DFT results

Task: estimate the RPBE//rev-vdW-DF2 result for CH3CH(CH3)NCHCNC(CH2)CH2* dissociation to CH3CH(CH2)NCHCNC(CH2)CH2* + H* at the (111) surface of nickel (remark: not checked against measurements).
Answer: reaction energy (each species adsorbed separately) 0.53 eV

Task: estimate the scalar-relativistic r2SCAN result for an isolated pair of neutral La and Ir atoms (lowest electronic state found).
Answer: energy of the next electron configuration found above the lowest (0.4 Å apart) 0.02 eV, energy of the next electron configuration found above the lowest (0.45 Å apart) 0.89 eV, energy of the next electron configuration found above the lowest (0.5 Å apart) 0.01 eV, energy of the next electron configuration found above the lowest (0.7 Å apart) 0.78 eV, energy of the next electron configuration found above the lowest (0.8 Å apart) 0.28 eV and energy of the next electron configuration found above the lowest (0.9 Å apart) 0.32 eV

Q: What does ωB97X-D3(BJ) give for the gas-phase protolysis SiH2I2 + CH3OH → SiH2IOCH3 + HI?
A: The activation entropy at 298 K and 1 bar (from separated reactants, singlet path) is -164.2 J/(mol K) and the zero-point contribution to the activation enthalpy (from separated reactants, singlet path) is 5.5 kJ/mol.

Task: estimate the scalar-relativistic ωB97M-V result for the Zn–Zr pair (neutral atoms, isolated) (lowest electronic state found, relative to the separated-atom limit) (remark: not checked against measurements).
Answer: interaction energy (0.3 Å apart) 7744.3 eV, interaction energy (0.35 Å apart) 5202.4 eV, interaction energy (0.4 Å apart) 3624.2 eV, interaction energy (0.45 Å apart) 2579.0 eV, interaction energy (0.5 Å apart) 1891.0 eV and interaction energy (0.6 Å apart) 1047.4 eV